crystal & space group & theory & result \\
\hline
Y$_{3}$Ni$_{6}$Al$_{2}$ & Im-3m, cubic & DFT-r2SCAN & shear elastic modulus 56.6 GPa; E-modulus 145 GPa; transverse contraction ratio 0.28; density 6.38 g/cm^3; bulk modulus 110 GPa; A^U 0.35 \\
Mg$_{2}$Pt$_{3}$Sb & R-3m, rhombohedral & DFT-r2SCAN & bulk elastic modulus 145 GPa \\